| compound | case | theory | remark | result |
|---|---|---|---|---|
| vacuum-separated Hf0.5Zr0.5O2 (001) slab containing 6 cation layers and constructed from the monoclinic structure (space group P21/c) | Hf planes alternating with Zr planes, HF coverage: 1 per 27 Å² cell on each face | r2SCAN+rVV10 | not checked against measurements; sensitive to the arrangement of H | mean bond length of F bound to 2 cations (at the face with the higher vacuum level) 2.13 Å; mean Bader charge of F bound to 2 cations (at the face with the higher vacuum level) -0.76 e; mean bond length of O bound to 2 cations (at the face with the higher vacuum level) 1.99 Å; mean Bader charge of O bound to 2 cations (at the face with the higher vacuum level) -1.22 e; mean bond length of O bound to 3 cations (at the face with the higher vacuum level) 2.11 Å; mean Bader charge of O bound to 3 cations (at the face with the higher vacuum level) -1.32 e |
| unsupported (111) nanosheet comprising 5 cationic layers of orthorhombic Pca21-HfO2 | polar along c, each face carrying 4 × 2 F in place of 4 O per 45 Å² | r2SCAN+rVV10 | not checked against measurements | mean bond length of F bound to 2 cations (inside the film) 2.15 Å; mean Bader charge of F bound to 2 cations (inside the film) -0.79 e |